Simulation summary

At the r2SCAN level, InRuCaGe2 (P4_2/mmc, tetragonal) shows a ΔHf of -0.4 eV per atom.
According to r2SCAN+rVV10, Pa2InS6 (P-3, trigonal) has a magnetization M of 0.0 μB per atom.